- Al$_3$Pt$_2$ (P$\bar{3}$m1), (11$\bar{2}$0) surface, 4.2-Å-thick slab: DFT (PBEsol) work function φ 4.8 eV
- Mg3Ir2CuIn3 (P-62m), (10-10) surface, 13.2 Å film: TM (remark: doubtful: it includes the strain energy of another functional's geometry) surface energy 1.6 J m⁻²
- CrGe, (10-10) film, about 12 Å thick: HISS computed band gap E$_g$ 0.0 eV
- Sn$_2$W$_2$Te$_5$S$_3$ (P1): r2SCAN+rVV10 incompressibility 26 GPa
- In$_4$Pd$_3$RhSr$_2$ (C222), Hg at the In position (site 2 of 3), sublattice concentration 1/12: MACE-MPA-0 (machine-learned potential) ΔE$_{sub}$ 0.4 eV
- SnZnCo, (100)-cut slab, ~10 Å thick, indexed on the ordered crystal's axes, outermost Co replaced by Mn: HSE06 hybrid DFT spin polarization near E$_F$ 12.24 %, maximum spin magnetic moment on a single atom 3.911 Bohr magnetons
- Ta3W2Mo, (100) film, about 8 Å thick (on the ordered crystal's own axes), with Ru for the outermost W: r2SCAN meta-GGA work function φ 4.0 eV
- Sc2AgGa2 (P4/mbm), (100) surface, 13.4 Å film: r2SCAN+D3(BJ)-ATM average DOS within approximately ±0.2 eV of the Fermi level 0.772 states/eV per atom
- GaIn$_4$AsSb$_4$ (I$\bar{4}$m2), (100) surface, 9.0-Å-thick slab: DFT (PBEsol) surface energy 0.5 J m⁻²
- AlFe$_3$Ge (R$\bar{3}$m), (10$\bar{1}$1) surface, 8.4-Å-thick slab: DFT (PBEsol) surface energy 2.1 J m⁻²
- FeNb2O6 (C2/m), (001) surface, 17.9 Å film: DFT (PBEsol) surface energy 1.0 J m⁻²
- Nb$_{17}$MgC$_9$ (Cm): DFT-LDA average DOS within approximately ±0.4 eV of the Fermi level 0.522 states/eV per atom